Calculated properties

Au8CdInSb6 [Immm] / GGA-PBEsol / volume 22.3 Å³/atom
TiCuAl4 [I4/mmm] / r²SCAN / lattice constant a 6.362 Å / lattice constant c 5.474 Å
Nb2W2S3Se5 [Pm] / SCAN+rVV10 / density of states within about 0.4 eV of the Fermi level 0.383 states/eV per atom
W2PtPd3 (110) [Pmm2], t_film = 9.0 Å / GGA-PBEsol / calculated band gap 0.00 eV